Task: estimate the DFT (r2SCAN) result for BaScMg2 [P4/mmm].
Answer: field gradient Vzz (Ba) -14.7 ×10²¹ V/m², field gradient's asymmetry (Ba) 0.00, quadrupole coupling size (Ba) 83.9 MHz, highest NQR line (Ba) 42.0 MHz, field gradient Vzz (Sc) 2.63 ×10²¹ V/m² and field gradient's asymmetry (Sc) 0.00

Task: estimate the DFT (r2SCAN) result for Zr<sub>2</sub>USr<sub>3</sub>N<sub>6</sub> [C2/m].
Answer: field gradient Vzz (Zr) 4.52 ×10²¹ V/m², field gradient's asymmetry (Zr) 0.01, quadrupole coupling size (Zr) 19.2 MHz and highest NQR line (Zr) 5.77 MHz